DFT results

Task: estimate the PBEsol result for a neutral vacant rhenium site (Va_Re) in ReZrSi in No. 157 (27 atoms/cell).
Answer: DOS within ~0.4 eV of E_F 0.377 states/eV per atom

Q: What does r2SCAN give for AlGaNAs in No. 17 (remark: doubtful)?
A: The DOS within ~0.4 eV of E_F is 0.084 states/eV per atom.

Q: What does PBEsol give for FeLiP in No. 129?
A: The DOS within ~0.4 eV of E_F is 0.517 states/eV per atom.

Q: What does PBE give for a neutral W vacancy in W in Im-3m (32-atom cell)?
A: The DOS within ~0.4 eV of E_F is 0.479 states/eV per atom.

Task: estimate the PBEsol result for hafnium substituting for titanium (Hf_Ti) in Ti2CN in No. 164 (doped with 5.56% hafnium).
Answer: DOS within ~0.4 eV of E_F 0.413 states/eV per atom

Task: estimate the PBEsol result for a neutral silicon antisite on the carbon site (Si_C) (site 1 of 2) in ordered Ge0.5Si4.5C in No. 6 (24 atoms/cell).
Answer: DOS within ~0.4 eV of E_F 0.111 states/eV per atom

Q: What does LAK give for NbTaN in No. 157?
A: The DOS within ~0.4 eV of E_F is 0.370 states/eV per atom.

Q: What does PBEsol give for a neutral interstitial fluorine atom (F_i) in ordered Sn0.375Ge0.625 in No. 160 (32 atoms/cell)?
A: The DOS within ~0.4 eV of E_F is 0.117 states/eV per atom.

Task: estimate the LAK result for germanium substituting for silicon (Ge_Si) (next to 2 Hf, 6 Si, 1 Ti and 3 W) in HfW2TiSi4 in No. 25 (doped with 25% germanium) (remark: doubtful: the cells may differ in a second way, such as a distortion that only some of them made, so their differences needn't come from the stated change).
Answer: DOS within ~0.4 eV of E_F 0.459 states/eV per atom

Q: What does r2SCAN give for a neutral vacant molybdenum site (Va_Mo) (site 3 of 4) in Mo2TiSiC4 in No. 156 (48 atoms/cell)?
A: The DOS within ~0.4 eV of E_F is 0.332 states/eV per atom.

Task: estimate the PBE result for nitrogen substituting for oxygen (N_O) (next to 1 Nb and 1 V) in NbVO4 in No. 44 (doped with 25% nitrogen).
Answer: DOS within ~0.4 eV of E_F 0.267 states/eV per atom, spin polarization around the Fermi energy 85.12 %, net spin magnetic moment per cell 1 μB and largest atomic spin magnetic moment 1.021 μB

Q: What does r2SCAN give for Bi3Ga2In in No. 156?
A: The DOS within ~0.4 eV of E_F is 0.129 states/eV per atom.

Task: estimate the AM05 result for copper substituting for zinc (Cu_Zn) in ZnNi3 in No. 221 (doped with 25% copper).
Answer: DOS within ~0.4 eV of E_F 1.283 states/eV per atom, spin polarization around the Fermi energy -37.52 %, net spin magnetic moment per cell 5.043 μB and largest atomic spin magnetic moment 0.440 μB

Q: What does SCAN give for gallium substituting for aluminum (Ga_Al) in Al2Zn in No. 164 (-3% biaxial strain in the (0001) plane (cubic {111}), 25% Ga substitution)?
A: The DOS within ~0.4 eV of E_F is 0.323 states/eV per atom.

Q: What does PBE give for a neutral vacant titanium site (Va_Ti) in ordered Hf0.5Ti0.5B in No. 11 (32 atoms/cell)?
A: The DOS within ~0.4 eV of E_F is 0.558 states/eV per atom.

Q: What does r2SCAN give for Pd3TaTi2Ge3 in No. 38?
A: The DOS within ~0.4 eV of E_F is 0.524 states/eV per atom.

Task: estimate the LDA result for carbon substituting for phosphorus (C_P) (next to 1 Al, 2 B and 1 P) in AlBP2 in No. 12 (1 out of 24).
Answer: DOS within ~0.4 eV of E_F 0.082 states/eV per atom

Task: estimate the PBEsol result for a neutral vacant carbon site (Va_C) (site 2 of 3) in ordered Si1.5Ge0.5C in No. 25 (24 atoms/cell).
Answer: DOS within ~0.4 eV of E_F 0.196 states/eV per atom

Task: estimate the PBEsol result for a neutral Ge vacancy in Sr2Ni2SiGe in Pmm2 (24-atom cell).
Answer: DOS within ~0.4 eV of E_F 0.733 states/eV per atom

Task: estimate the revTPSS result for a neutral carbon antisite on the nitrogen site (C_N) in Hf2CN in No. 166 (28 atoms/cell).
Answer: DOS within ~0.4 eV of E_F 0.215 states/eV per atom

Task: estimate the PBEsol result for barium substituting for lanthanum (Ba_La) (next to 16 Al) in Al7CuLa2 in No. 99 (doped with 10% barium).
Answer: DOS within ~0.4 eV of E_F 0.344 states/eV per atom

Q: What does LDA give for Ga4In2La in No. 35 (remark: doubtful)?
A: The DOS within ~0.4 eV of E_F is 0.217 states/eV per atom.

Q: What does PBE give for a neutral N interstitial in Al in Fm-3m (36-atom cell)?
A: The DOS within ~0.4 eV of E_F is 0.394 states/eV per atom.

Q: What does PBEsol give for a neutral molybdenum antisite on the nickel site (Mo_Ni) in NiPtMo in No. 44 (27 atoms/cell)?
A: The DOS within ~0.4 eV of E_F is 0.721 states/eV per atom.